First-principles data

pristine (-111) facet of monoclinic-phase HfO$_2$, ordered monolayer of the thiol C10H5F17S (R-SH → RS* + H*, R = 1H,1H,2H,2H-perfluorodecyl, H* on a surface anion) / optB88-vdW on rev-vdW-DF2 geometries (remark: not checked against measurements; a small difference, which magnifies errors; at one density or more, protons moved, so the layer isn't quite the equation's product) / ΔE$_{rxn}$ per additional molecule for a coverage change from 2.29 to 3.44 nm⁻² (exothermic if negative) -2.1 eV
polar Pca2₁ phase of Hf$_{0.5}$Zr$_{0.5}$O$_2$ with 6.25 cat.% Ga and compensating vacancies on 1.56% of O sites, epitaxial constraint: polar phase (111), biaxial strain +2%, orientation of lowest energy for this phase, 1 SQS, Hf$_{15}$Zr$_{15}$Ga$_2$O$_{63}$ / r²SCAN+rVV10 (remark: not checked against measurements) / smallest pseudocubic lattice constant 5.059 Å / intermediate-length cell edge in the pseudocubic setting 5.086 Å / long-axis lattice parameter of the pseudocubic cell 5.295 Å
dissociation of WH$_2$F into WHF and H in the gas phase / CCSD(T)//ωB97X-D3(BJ) (remark: not checked against measurements) / 0 K bond dissociation energy 3.01 eV
single Co adatom on the Cu(100) surface whose outermost layer is one-quarter Si / r²SCAN+rVV10 (remark: this method missed its lab check on metal adatoms; the added element's arrangement is assumed; one such structure, met by chance) / adsorption energy relative to the gas-phase atom after incorporation into or restructuring of the surface -3.723 eV
a-SiBCN containing 8 at.% H (Si$_{28}$B$_{24}$N$_{54}$C$_8$H$_{10}$ cell), one Ar atom, bottleneck ring of one model cell (4 Si, 3 B, 7 N), center-to-nearest-atom distance 1.73 Å in the undisturbed glass, minimum contact distance 2.07 Å (Ar···H) / r²SCAN+rVV10 (remark: not checked against measurements; the glass is a bond-switching model) / energy barrier for permeation from the gas phase to the highest saddle point on the most favourable path through the glass 4.29 eV / diffusion barrier (highest point on the lowest-barrier path through the glass, relative to the lowest-energy site) 4.45 eV / zero-point contribution to the permeation barrier 0.04 eV
dissociation of GaCl$_2$Br into GaCl$_2$ and Br in the gas phase / ωB97M-V//ωB97X-D3(BJ) (remark: not checked against measurements) / 0 K bond dissociation energy 3.46 eV
Ag_Pt point defect in suspended monolayer 1T-PtSe$_2$ / rev-vdW-DF2 (remark: depends on the cell's size; such values missed their lab check) / (-/2-) thermodynamic transition level above the valence band edge 1.93 eV / (-/2-) thermodynamic transition level below the conduction band edge -0.63 eV / charge-state transition energy E(-1/-2) on the absolute vacuum scale -3.93 eV
low-density non-crystalline InGaZnO$_4$ (mass density 4.75 g/cm³), In atom (bonded to 4 O; 3.66 Å from the defect) at an O vacancy (charge +2; the missing O was bonded to 1 In, 1 Ga and 2 Zn; nearest metals Zn at 2.0 Å, Ga at 2.1 Å, Zn at 2.1 Å, In at 2.9 Å and Zn at 3.1 Å) / HSE06 on r²SCAN geometries (remark: such values missed their lab check, which had only other elements; a learned potential made the glass) / ¹¹⁵In NMR quadrupolar coupling parameter C_Q -406 MHz
amorphous indium gallium zinc oxide with an atomic ratio of In:Ga:Zn = 1:3:6, O atom (bonded to 1 Ga and 3 Zn at 1.92 to 2.11 Å), sample 2, generated by quenching, no defect introduced / HSE06 on r²SCAN geometries (remark: such values missed their lab check; a learned potential made the glass) / C_Q(¹⁷O) 3.51 MHz
gaseous (SiMe2OMe)2O, name: 1,3-dimethoxytetramethyldisiloxane / ωB97X-D3(BJ) / E$_{ZPE}$ 6.552 eV
L12 CuAu$_3$ / hybrid DFT (HSE06) (remark: not checked against measurements) / spin-summed Fermi surface area 28.3 Å⁻² / average Fermi velocity 13.0 ×10⁵ m/s / N(E$_F$) 0.243 states/(eV atom)
α-quartz SiO2 [P3221], Ga on Si's site next to interstitial H, charge -1, spin 1/2, about C1 symmetry, nucleus: O with 2 Si at 1.61 to 1.62 Å, 3.27 Å from the atom with the most spin / DD-PBE0 on HSE06 geometries (remark: this charge is never the stable one) / Fermi contact hyperfine coupling a$_{iso}$ of ¹⁷O -14.5 MHz / b(¹⁷O) in A∥ = a + 2b -1.62 MHz / ¹⁷O quadrupolar coupling constant C$_Q$ -5.46 MHz / site spin magnetisation (Voronoi-cell integration) 0.024 electrons